With HSE12, we obtain for As substituting for Sn (10-fold site) in Pd2AgSn4 (R-3m) (1 in 16) a density of electronic states g(E) within roughly 0.4 eV on either side of the Fermi level of 0.311 states/eV per atom.

With r2SCAN meta-GGA, we obtain for a neutral O interstitial in Mg2Rh (Cmcm) (36-atom cell) a density of electronic states g(E) within roughly 0.4 eV on either side of the Fermi level of 0.288 states/eV per atom.

Calculations on a neutral Li interstitial in TiHf2NbO8 (Cmmm) (24-atom cell) with r2SCAN meta-GGA yield a largest displacement of a host atom of 0.188 Å.

With rSCAN, we obtain for ordered MgS0.2Se0.8 (#71) a computed widest gap in the density of states around EF of 2.409 eV and a computed energy separation between the highest filled and lowest empty states of 2.409 eV.

Calculations on IrNi3B2 (#12) with HISS yield a density of electronic states g(E) within roughly 0.4 eV on either side of the Fermi level of 0.382 states/eV per atom.

Calculations on the (010) surface of MgVO3 (Cmcm) (10.1 Å film) with PET-OMat-S+D3(BJ) (machine-learned potential) yield a surface energy per unit area of 0.99 J/m^2.

Calculations on MnFe2Co8Ni(010) (#35) (5.2 Å thick layer) with DFT (PBEsol) yield a density of electronic states g(E) within roughly 0.2 eV on either side of the Fermi level of 1.329 states/eV per atom, a degree of spin polarisation around EF of -61.22 % and a maximum atom-resolved spin moment of 2.955 μ_B.

With r2SCAN+SOC, we obtain for a neutral Al-on-La antisite in LaIr2Al3 (#63) (24-atom simulation cell) a density of electronic states g(E) within roughly 0.4 eV on either side of the Fermi level of 0.425 states/eV per atom.

Calculations on a neutral C vacancy (site 2 of 2) in calcium carbonate-IIIb (40-atom host supercell, chemical potentials taken from the elemental phases) with r2SCAN meta-GGA (remark: doubtful) yield an energy of formation of 6.75 eV.

Calculations on Na5HCl4 (I4/mmm) with TPSS yield an electron effective mass of 0.43 m0.

With r2SCAN+SOC, we obtain for Al substituting for Ga in Sc4Ru2GaSn (R-3m) (1 in 4) a substitution energy E_sub of 0.28 eV.

With r2SCAN meta-GGA, we obtain for LiLuS2 (#141) an enthalpy of formation of -2.11 eV per atom.

Calculations on CaCuBi(10-10) (#189) (6.2 Å thick layer) with r2SCAN meta-GGA yield a surface energy per unit area of 0.81 J/m^2.

With EAM (force field), we obtain for Fe4Pt2Pd2Ni (#12) (remark: doubtful: it relaxed to a cell whose proportions differ from the given one's by over 8%) a G_VRH of 46.10 GPa, a polycrystalline Young's modulus (Hill) of 127.5 GPa, a Hill-averaged Poisson ratio of 0.383, a longitudinal wave speed cL in a polycrystal of 4.336 km/s, a vt (polycrystal) of 1.891 km/s and a Debye temperature from elastic constants of 272.7 K.

With HSE06 hybrid DFT, we obtain for a neutral Pb vacancy in a sheet of In2PbF4 (28-atom host supercell, chemical potentials taken from the elemental phases) (remark: doubtful: it includes the strain energy of another functional's geometry) an energy of formation of 2.86 eV.

Calculations on NiIn6Bi2(10-10) (#189) (6.9 Å thick layer) with r2SCAN+rVV10 (remark: doubtful) yield a density of electronic states g(E) within roughly 0.2 eV on either side of the Fermi level of 0.418 states/eV per atom.

Calculations on Co2VSiGe (#63) with PET-OMat-S (machine-learned potential) yield a vt (polycrystal) of 2.194 km/s and a Debye temperature from elastic constants of 313.9 K.

Calculations on a sheet of PdV2Te6 (C2/m) (1 layer) with rVV10 yield a density of electronic states g(E) within roughly 0.2 eV on either side of the Fermi level of 0.633 states/eV per atom, a degree of spin polarisation around EF of 42.27 % and a maximum atom-resolved spin moment of 1.351 μ_B.

Calculations on the (100) surface plane of UBC (uranium borocarbide) (#63) (7.2 Å thick layer) with PBEsol+SOC yield a density of electronic states g(E) within roughly 0.2 eV on either side of the Fermi level of 1.694 states/eV per atom.

Calculations on the (110) surface of NiCuAl2 (P4/mmm) (8.2 Å film) with r2SCAN meta-GGA yield a WF of 4.72 eV.

Calculations on La substituting for Nb in Nb3S4 (P63/m) (1 in 12) with MACE-MPA-0 (machine-learned potential) yield a substitution energy E_sub of -0.10 eV.

Calculations on Ti2SnN(11-20) (#160) (7.7 Å thick layer) with HSE12s yield a WF of 3.60 eV.

Calculations on a two-dimensional crystal of ordered Ga0.5Al0.5Se0.5S0.5 (#156) (1L) with PET-OMAD-S+D3(BJ) (machine-learned potential) yield an enthalpy of formation of -0.63 eV per atom.

With DFT (PBEsol), we obtain for a thin (111)-oriented layer of Ni6Zn2N (roughly 12 angstroms thick, using the ordered phase's crystallographic axes, outermost nickel atoms replaced by copper) a computed band gap of 0.00 eV.

Calculations on CrAg3Se4 (#215) with PET-OMat-S (machine-learned potential) yield a bulk modulus of 19 GPa.

With HSE06 hybrid DFT, we obtain for a neutral O vacancy in AuOCl (R-3) (36-atom cell) an average outward breathing displacement of the defect's nearest neighbours of -0.103 Å and a largest displacement of a host atom of 1.007 Å.

With PET-MAD-S 1.6 (machine-learned potential), we obtain for Sc5SiS4 (#87) an elastic stiffness constant C44 of 48.86 GPa, a highest Gamma-point phonon wavenumber of the calculated cell of 390.1 cm⁻¹, a Hill-averaged Poisson ratio of 0.212, a longitudinal wave speed cL in a polycrystal of 7.133 km/s, a vt (polycrystal) of 4.312 km/s and a Debye temperature from elastic constants of 538.1 K.

With optB88-vdW, we obtain for substitutional Pb on the Ba site (site 2 of 2) in Ba2BiNbO6 (#15) (sublattice concentration 1/8) (remark: doubtful: it includes the strain energy of another functional's geometry) a substitution energy E_sub of 4.19 eV.

Calculations on substitutional Ga on the Al site in AgZn2AlSe4 (#121) (sublattice concentration 1/5) with HSE06 hybrid DFT yield a computed widest gap in the density of states around EF of 2.080 eV and a computed energy separation between the highest filled and lowest empty states of 2.080 eV.

With DFT-LDA, we obtain for Sn substituting for Si (site 5 of 5) in Si5C7 (Pm) (1 in 20) (remark: doubtful: it includes the strain energy of another functional's geometry) a substitution energy E_sub of 3.30 eV.

With DFT (PBEsol), we obtain for a neutral N vacancy in TiCrN (#129) (24-atom simulation cell) a density of electronic states g(E) within roughly 0.4 eV on either side of the Fermi level of 0.562 states/eV per atom.

With HSE06 hybrid DFT, we obtain for Na2H6N4C4O5F (#8) (two solute atoms near each other) (remark: doubtful: it includes the strain energy of another functional's geometry) a binding energy Eb of the defect pair (negative for attraction) of -1.429 eV.